DFT results

Os3Se8 in R-3; DFT-r2SCAN; density ρ 9.13 g cm⁻³; formation energy ΔEcp relative to the most competing phases 44 meV per atom; energy of cohesion 4.23 eV per atom; D(EF) 0.51 per eV per atom
MgZnO2 in P2/m; DFT-r2SCAN; density ρ 4.87 g cm⁻³; formation energy ΔEcp relative to the most competing phases 136 meV per atom; energy of cohesion 4.38 eV per atom
V₂SiO₅ in P1̄, triclinic; r2SCAN+U; density ρ 4.17 g cm⁻³; formation energy ΔEcp relative to the most competing phases 14 meV per atom
Mg3SeS2 in Immm; r2SCAN+rVV10; density ρ 3.26 g cm⁻³; formation energy ΔEcp relative to the most competing phases 12 meV per atom; energy of cohesion 3.99 eV per atom
Ac3BiS3 in R3c; r2SCAN+rVV10; density ρ 8.04 g cm⁻³; formation energy ΔEcp relative to the most competing phases 62 meV per atom; energy of cohesion 5.46 eV per atom
Pa₄N₆Te in I4/mmm, tetragonal; DFT-r2SCAN; density ρ 10.49 g cm⁻³; energy of cohesion 7.05 eV per atom
cubic perovskite caesium magnesium fluoride; r2SCAN+rVV10; density ρ 4.92 g cm⁻³; formation energy ΔEcp relative to the most competing phases 41 meV per atom; energy of cohesion 4.56 eV per atom
LuZr₂As₃ in R3̄m, rhombohedral; DFT-r2SCAN; density ρ 7.60 g cm⁻³; formation energy ΔEcp relative to the most competing phases 22 meV per atom; energy of cohesion 5.48 eV per atom; D(EF) 0.36 per eV per atom
Ti₉V₉Zn₁₇Ga₃₇ in Immm, orthorhombic; DFT-r2SCAN; density ρ 7.18 g cm⁻³; formation energy ΔEcp relative to the most competing phases 73 meV per atom; energy of cohesion 3.24 eV per atom; D(EF) 0.39 per eV per atom
ZrIr₂Zn in Cmcm, orthorhombic; DFT-r2SCAN; density ρ 14.44 g cm⁻³; formation energy ΔEcp relative to the most competing phases 38 meV per atom; energy of cohesion 6.05 eV per atom; D(EF) 0.42 per eV per atom
B₃S₄Cl in Cmc2₁, orthorhombic; DFT-r2SCAN; density ρ 1.61 g cm⁻³; formation energy ΔEcp relative to the most competing phases -6 meV per atom; energy of cohesion 4.57 eV per atom
Cu₂CdSi₃Se₈ in I4̄, tetragonal; DFT-r2SCAN; density ρ 4.75 g cm⁻³; energy of cohesion 3.52 eV per atom
Hf₇RuO₁₆ in P1, triclinic; DFT-r2SCAN; density ρ 9.97 g cm⁻³; formation energy ΔEcp relative to the most competing phases 77 meV per atom; energy of cohesion 7.41 eV per atom
Cu24Al7As in Pm-3m; DFT-r2SCAN; density ρ 7.64 g cm⁻³; formation energy ΔEcp relative to the most competing phases 39 meV per atom; energy of cohesion 3.95 eV per atom; D(EF) 0.25 per eV per atom
Bi2CuO4 in P4/ncc; DFT-r2SCAN; density ρ 8.58 g cm⁻³; formation energy ΔEcp relative to the most competing phases -25 meV per atom; energy of cohesion 3.99 eV per atom; vs measured: density 8.56 g/cm³
Fe₃Au₂Al₂ in I4/mmm, tetragonal; DFT-r2SCAN; density ρ 10.47 g cm⁻³; formation energy ΔEcp relative to the most competing phases 164 meV per atom; energy of cohesion 4.09 eV per atom; D(EF) 0.31 per eV per atom